DFT results

gaseous RhMe⁻, doublet, anion of: methylrhodium; ωB97X-D3(BJ); E_ZPE: 0.916 eV; lowest harmonic vibrational frequency: 505 cm⁻¹; ω_max (harmonic): 3021 cm⁻¹
gaseous SnF4(SMe2), name: (dimethyl sulfide)tetrafluorotin; ωB97X-D3(BJ); E_ZPE: 2.365 eV
gaseous MoClBr4⁺, singlet, cation of: tetrabromochloromolybdenum; ωB97X-D3(BJ) (remark: a ground state's spin is unsure); E_ZPE: 0.150 eV; lowest harmonic vibrational frequency: 15 cm⁻¹; ω_max (harmonic): 434 cm⁻¹
gaseous CH3CHF, name: 1-fluoroethyl radical; ωB97X-D3(BJ); E_ZPE: 1.468 eV; lowest harmonic vibrational frequency: 202 cm⁻¹; ω_max (harmonic): 3200 cm⁻¹